DFT results

| Formula | Symmetry | Theory | Result |
|---|---|---|---|
| Ca2MgPt4Al3 | P-4m2, No. 115 | TPSS | density of states within about 0.2 eV of the Fermi energy 0.456 states/eV per atom |
| MnCu3Te4 | P-43m, No. 215 | HSE06 | density of states within about 0.2 eV of the Fermi energy 0.421 states/eV per atom; spin polarization P close to the Fermi level 21.73 %; largest local magnetic moment (spin contribution) 4.014 μ_B |